According to r2SCAN, intragranular diffusion of Ge in bulk Ru (remark: this method missed its lab check) has a diffusion activation energy Q, including any defect formation of 4.45 eV. According to r2SCAN, Ru diffusion in bulk fcc Rh (remark: this method missed its lab check; not relaxed in its magnetic state) has a diffusion activation energy Q, including any defect formation of 3.91 eV.